DFT results

monoclinic HfO₂ [P2₁/c], Re_{Hf} center, total magnetic moment 0 μB for q = -3 and 1 μB for q = -4, metastable configuration at q = -3
functional: DD-r2SCAN
remark: one charge is never the lowest (negative U); a lower electronic state was found; such barriers missed their lab check, and real ones can be far lower
ΔEb for electron capture, q = -3 (classical, from potential energy curves along the configuration coordinate): 0.16 eV
Marcus barrier for electron capture in charge state -3: 0.16 eV